Calculated properties

When CuH(acac)(OH) formation from Cu(acac) and H2O via gas-phase oxidative addition (acac: acetylacetonate) is calculated with transition-state theory with Eckart tunneling on ωB97M-V//ωB97X-D3(BJ) (remark: this method missed its lab check on rates; in ωB97M-V at 300 °C it's limited by the product's own Gibbs energy, so only an upper bound; a species has a lower, rearranged form; may be far slower at low pressure), the base-10 logarithm of the high-pressure-limit probability of reaction per collision at 100 °C is -20.2, the base-10 logarithm of the high-pressure-limit probability of reaction per collision at 200 °C is -16.8, the base-10 logarithm of the high-pressure-limit probability of reaction per collision at 300 °C is -14.6 and the base-10 logarithm of the high-pressure-limit probability of reaction per collision at 400 °C is -13.0.
We ran transition-state theory with Eckart tunneling on ωB97M-V//ωB97X-D3(BJ) on the protolysis of Al(CH3CH(CH3)O)(CH3)Cl by HCl in the gas phase, giving Al(CH3CH(CH3)O)Cl2 and CH4 (remark: this method missed its lab check on rates) and found that its base-10 logarithm of the high-pressure-limit probability of reaction per collision at 100 °C is -6.9, its base-10 logarithm of the high-pressure-limit probability of reaction per collision at 200 °C is -6.4, its base-10 logarithm of the high-pressure-limit probability of reaction per collision at 300 °C is -6.0 and its base-10 logarithm of the high-pressure-limit probability of reaction per collision at 400 °C is -5.7.
When the gas-phase abstraction Sn(CH3)4 + NH2 → Sn(CH2)(CH3)3 + NH3 is calculated with transition-state theory with Eckart tunneling on ωB97M-V//ωB97X-D3(BJ), the base-10 logarithm of the high-pressure-limit probability of reaction per collision at 100 °C is -7.4, the base-10 logarithm of the high-pressure-limit probability of reaction per collision at 200 °C is -6.7, the base-10 logarithm of the high-pressure-limit probability of reaction per collision at 300 °C is -6.2 and the base-10 logarithm of the high-pressure-limit probability of reaction per collision at 400 °C is -5.7.
We ran transition-state theory with Eckart tunneling on ωB97M-V//ωB97X-D3(BJ) on the gas-phase protolysis TaH3Cp2 + CH3SH → TaH2(CH3S)Cp2 + H2 (remark: this method missed its lab check on rates) and found that its base-10 logarithm of the high-pressure-limit probability of reaction per collision at 100 °C is -23.5, its base-10 logarithm of the high-pressure-limit probability of reaction per collision at 200 °C is -19.6, its base-10 logarithm of the high-pressure-limit probability of reaction per collision at 300 °C is -17.1 and its base-10 logarithm of the high-pressure-limit probability of reaction per collision at 400 °C is -15.2.
We ran transition-state theory with Eckart tunneling on ωB97M-V//ωB97X-D3(BJ) on the gas-phase protolysis BH2Br + H2 → BH3 + HBr (remark: this method missed its lab check on rates) and found that its base-10 logarithm of the high-pressure-limit probability of reaction per collision at 100 °C is -16.3, its base-10 logarithm of the high-pressure-limit probability of reaction per collision at 200 °C is -13.5, its base-10 logarithm of the high-pressure-limit probability of reaction per collision at 300 °C is -11.7 and its base-10 logarithm of the high-pressure-limit probability of reaction per collision at 400 °C is -10.4.
We ran transition-state theory with Eckart tunneling on ωB97M-V//ωB97X-D3(BJ) on the reaction of TiBr3Cl with HCl to form TiBr2Cl2 and HBr in the gas phase (remark: this method missed its lab check on rates) and found that its base-10 logarithm of the high-pressure-limit probability of reaction per collision at 100 °C is -12.1, its base-10 logarithm of the high-pressure-limit probability of reaction per collision at 200 °C is -10.2, its base-10 logarithm of the high-pressure-limit probability of reaction per collision at 300 °C is -9.0 and its base-10 logarithm of the high-pressure-limit probability of reaction per collision at 400 °C is -8.1.
When the reaction of TiF4 with CH3SH to form Ti(CH3S)F3 and HF in the gas phase is calculated with transition-state theory with Eckart tunneling on ωB97M-V//ωB97X-D3(BJ) (remark: this method missed its lab check on rates), the base-10 logarithm of the high-pressure-limit probability of reaction per collision at 100 °C is -15.4, the base-10 logarithm of the high-pressure-limit probability of reaction per collision at 200 °C is -13.1, the base-10 logarithm of the high-pressure-limit probability of reaction per collision at 300 °C is -11.6 and the base-10 logarithm of the high-pressure-limit probability of reaction per collision at 400 °C is -10.5.
We ran transition-state theory with Eckart tunneling on ωB97M-V//ωB97X-D3(BJ) on the metathesis reaction Mo(CH3)3F3 + Al(CH3)3 → Mo(CH3)4F2 + Al(CH3)2F in the gas phase (remark: not checked against measurements; in ωB97M-V at 300 °C it's limited by collisions, so only an upper bound; overstated, as the saddle lies below the reactants) and found that its base-10 logarithm of the high-pressure-limit probability of reaction per collision at 100 °C is 0.0, its base-10 logarithm of the high-pressure-limit probability of reaction per collision at 200 °C is 0.0, its base-10 logarithm of the high-pressure-limit probability of reaction per collision at 300 °C is -0.1 and its base-10 logarithm of the high-pressure-limit probability of reaction per collision at 400 °C is -0.4.
We ran transition-state theory with Eckart tunneling on ωB97M-V//ωB97X-D3(BJ) (ωB97X-V for some structures) on vapor-phase Si2H6 addition to WOF4 producing W(SiH3O)(SiH3)F4 (remark: not checked against measurements; may be far slower at low pressure) and found that its base-10 logarithm of the high-pressure-limit probability of reaction per collision at 100 °C is -27.5, its base-10 logarithm of the high-pressure-limit probability of reaction per collision at 200 °C is -22.7, its base-10 logarithm of the high-pressure-limit probability of reaction per collision at 300 °C is -19.6 and its base-10 logarithm of the high-pressure-limit probability of reaction per collision at 400 °C is -17.4.
We ran transition-state theory with Eckart tunneling on ωB97M-V//ωB97X-D3(BJ) on the gas-phase oxidative addition Ru(Me-amd)2(CO) + CH4 → RuH(Me-amd)2(CH3)(CO) (Me-amd: N,N'-dimethylacetamidinate) (remark: this method missed its lab check on rates; one step's saddle wasn't found in DFT; may be far slower at low pressure) and found that its base-10 logarithm of the high-pressure-limit probability of reaction per collision at 100 °C is -21.9, its base-10 logarithm of the high-pressure-limit probability of reaction per collision at 200 °C is -18.2, its base-10 logarithm of the high-pressure-limit probability of reaction per collision at 300 °C is -15.7 and its base-10 logarithm of the high-pressure-limit probability of reaction per collision at 400 °C is -13.9.
When vapor-phase SiH2Cl2 addition to RuOF4 producing Ru(SiH2ClO)ClF4 is calculated with transition-state theory with Eckart tunneling on ωB97M-V//ωB97X-D3(BJ) (remark: not checked against measurements; spin-contaminated; part of the path wasn't followed, so the barrier may be higher; needs a change of spin, so may be far slower; may be far slower at low pressure; a path in another spin may be far faster), the high-pressure-limit log₁₀(reaction efficiency per collision) on the singlet PES at 100 °C is -26.5, the high-pressure-limit log₁₀(reaction efficiency per collision) on the singlet PES at 200 °C is -22.0, the high-pressure-limit log₁₀(reaction efficiency per collision) on the singlet PES at 300 °C is -19.0 and the high-pressure-limit log₁₀(reaction efficiency per collision) on the singlet PES at 400 °C is -16.9.
We ran transition-state theory with Eckart tunneling on ωB97M-V//ωB97X-D3(BJ) on the protolytic ligand substitution of TaBr5(g) with (CH3)2NNH2(g) that produces Ta(CH3N(CH3)NH)Br4(g) and releases HBr(g) (remark: this method missed its lab check on rates; overstated, as the saddle lies below the reactants) and found that its base-10 logarithm of the high-pressure-limit probability of reaction per collision at 100 °C is -5.3, its base-10 logarithm of the high-pressure-limit probability of reaction per collision at 200 °C is -5.5, its base-10 logarithm of the high-pressure-limit probability of reaction per collision at 300 °C is -5.6 and its base-10 logarithm of the high-pressure-limit probability of reaction per collision at 400 °C is -5.7.
When the gas-phase reaction (MeCp)PtMe3 + PH3 → Pt(CH3)3(PH2) + MeCpH (MeCpH: 1-methylcyclopentadiene) is calculated with transition-state theory with Eckart tunneling on ωB97M-V//ωB97X-D3(BJ) (remark: this method missed its lab check on rates), the base-10 logarithm of the high-pressure-limit probability of reaction per collision at 100 °C is -19.2, the base-10 logarithm of the high-pressure-limit probability of reaction per collision at 200 °C is -16.1, the base-10 logarithm of the high-pressure-limit probability of reaction per collision at 300 °C is -14.1 and the base-10 logarithm of the high-pressure-limit probability of reaction per collision at 400 °C is -12.6.